{"compound": "BaPtSnGe2", "space_group": "I4mm", "system": "Pd substituting for Pt, 1 in 5", "method": "r2SCAN+SOC", "density of states within about 0.4 eV of the Fermi energy [states/eV per atom]": 0.347}
{"compound": "LaRu2AlO6(110) surface", "space_group": "Pmn21, No. 31", "system": "8.9 Å film", "method": "HSE", "EA [eV]": 3.70}
{"compound": "Ca2AgZn3Sn4", "space_group": "C222, No. 21", "system": "Ge-on-Sn substitution (Ge_Sn) (site 3 of 3), 1 in 12", "method": "r²SCAN", "density of states within about 0.4 eV of the Fermi energy [states/eV per atom]": 0.233}
{"compound": "Co2PtNi", "space_group": "P4/mmm, No. 123", "system": "neutral Co-on-Pt antisite (Co_Pt), 32-atom cell", "method": "r²SCAN", "density of states within about 0.4 eV of the Fermi energy [states/eV per atom]": 0.815, "spin polarization ratio near the Fermi energy [%]": -66.47, "net magnetic moment of the simulation cell (spin only) [μ_B]": 42.37, "maximum local spin moment [μ_B]": 2.097}
{"compound": "CaPtGeSi2", "space_group": "I4mm, No. 107", "method": "MACE-MPA-0 (machine-learned potential)", "Hill-averaged shear modulus GH [GPa]": 30.02, "VRH Young's modulus [GPa]": 81.53, "stiffness matrix element C11 [GPa]": 137.9, "stiffness matrix element C12 [GPa]": 55.25, "stiffness matrix element C13 [GPa]": 80.20, "stiffness matrix element C33 [GPa]": 165.9}
{"compound": "ordered Zr0.75Ti0.25As(11-20) surface", "space_group": "P3m1, No. 156", "system": "5.6 Å film", "method": "GGA-PBEsol", "density of states within about 0.2 eV of the Fermi energy [states/eV per atom]": 0.544}
{"compound": "Ge4Si3C3", "space_group": "Cm", "system": "neutral Ge vacancy (next to 1 C), 30-atom cell", "method": "GGA-PBEsol", "remark": "doubtful", "net magnetic moment of the simulation cell (spin only) [μ_B]": 0.221, "maximum local spin moment [μ_B]": 0.034}
{"compound": "HfZrTiS6", "space_group": "Cm, No. 8", "system": "two-dimensional crystal, 1 layer", "method": "PET-OMat-S+D3(BJ) (machine-learned potential)", "cleaving energy [J/m^2]": 0.43}